{"formula": "RuCoCu", "sg": "P-3m1", "case": "(10-10) surface, 6.7 Å film", "xc": "DFT-r2SCAN", "net magnetization [μ_B/atom]": 0.78}